Crystal  Symmetry  Case  Functional  Result
alpha-Al2O3  R-3c  Cl on O's site next to N on O's site, charge +1, spin 1/2, about C1 symmetry  HSE06  net spin on all the Al atoms 0.03 electrons; net spin on all the Cl atoms 0.05 electrons; net spin on all the N atoms 0.81 electrons; net spin on all the O atoms 0.10 electrons
aluminum nitride (AlN)  -  C_N–Ti_Al complex, charge state +1, total spin 1/2, approximate point group C3v  PBEsol on HSE06 geometries  net spin on all the Al atoms 0.04 electrons; net spin on all the C atoms 0.51 electrons; net spin on all the N atoms 0.27 electrons; net spin on all the Ti atoms 0.18 electrons